Computed values

Task: estimate the PBEsol+DMFT result for P<sub>O</sub> (site 1 of 2) in CaNi<sub>4</sub>O<sub>8</sub> (R-3m) (site fraction 1/16).
Answer: largest lasting moment of a d shell in the paramagnet 1.776 μB and largest instantaneous moment of a d shell 1.843 μB